Computed values

We ran r²SCAN on TiP-type zirconium monophosphide and found that its modulus of rigidity is 86 GPa and its Young's modulus E is 214 GPa. We ran r²SCAN on LiNbO2 (space group P63/mmc) and found that its modulus of rigidity is 110.9 GPa and its Young's modulus E is 272 GPa. When CuAl3As2Se2 (space group P-4m2) is calculated with r²SCAN, the modulus of rigidity is 37 GPa and the Young's modulus E is 95 GPa. We ran r²SCAN on Mg2WO5 (space group No. 63) and found that its modulus of rigidity is 63 GPa and its Young's modulus E is 163 GPa. We ran r²SCAN on zircon-type yttrium arsenate (space group No. 141) and found that its modulus of rigidity is 60 GPa and its Young's modulus E is 157 GPa. We ran r²SCAN on Lu6WO12 (space group R-3) and found that its modulus of rigidity is 75 GPa and its Young's modulus E is 196 GPa. We ran r²SCAN on Ca2Al7 (space group No. 166) and found that its modulus of rigidity is 33 GPa and its Young's modulus E is 84 GPa. When RbScHBP2O9 (space group P-1) is calculated with r²SCAN, the modulus of rigidity is 35 GPa and the Young's modulus E is 89 GPa. We ran r²SCAN on Ca2Mn2Ni15 (space group No. 166) and found that its modulus of rigidity is 76 GPa and its Young's modulus E is 193 GPa. When Pd2Ag5Au2 (space group No. 2) is calculated with r²SCAN, the modulus of rigidity is 37 GPa and the Young's modulus E is 100 GPa. We ran r²SCAN on Zr2Rh5Ga (space group Pbam) and found that its modulus of rigidity is 96 GPa and its Young's modulus E is 251 GPa. We ran r²SCAN on V3WIr4 (space group Cmmm) and found that its modulus of rigidity is 144 GPa and its Young's modulus E is 374 GPa. When Lu4Hf3O12 (space group P-1) is calculated with r²SCAN, the modulus of rigidity is 83 GPa and the Young's modulus E is 217 GPa. When YFeH4 (space group No. 63) is calculated with r²SCAN+rVV10, the modulus of rigidity is 64 GPa and the Young's modulus E is 162 GPa. We ran r²SCAN on Ra2HBr2F (space group P4/nmm) and found that its modulus of rigidity is 16 GPa and its Young's modulus E is 41 GPa. When ScSe5 (space group No. 2) is calculated with r²SCAN, the modulus of rigidity is 10 GPa and the Young's modulus E is 25 GPa. We ran r²SCAN+rVV10 on Sc2SiSe (space group No. 63) and found that its modulus of rigidity is 65 GPa and its Young's modulus E is 158 GPa. We ran r²SCAN+rVV10 on CuVAs2S6 (space group No. 1) and found that its modulus of rigidity is 28 GPa and its Young's modulus E is 69 GPa. We ran r²SCAN on ZrW3N4 (space group Pm-3m) and found that its modulus of rigidity is 51 GPa and its Young's modulus E is 145 GPa. When Ag2ZnGeTe4 (space group No. 82) is calculated with r²SCAN, the modulus of rigidity is 17 GPa and the Young's modulus E is 45 GPa. We ran r²SCAN on Ba2MgSeO6 (space group No. 225) and found that its modulus of rigidity is 80 GPa and its Young's modulus E is 200 GPa. When rhombohedral antimony selenide is calculated with r²SCAN+rVV10, the modulus of rigidity is 22 GPa and the Young's modulus E is 55 GPa. We ran r²SCAN on NbRhSn (space group F-43m) and found that its modulus of rigidity is 71 GPa and its Young's modulus E is 186 GPa. When perovskite erbium manganite is calculated with r²SCAN, the modulus of rigidity is 82 GPa and the Young's modulus E is 214 GPa.